Calculated properties

Crystal	Space group	Functional	Remark	Hole mass (harmonic mean over directions) [m_e]
BiSbTe2Se2	Cm	PBEsol	doubtful	0.130
Ti2Al2O7	Fd-3m	N12	-	1.048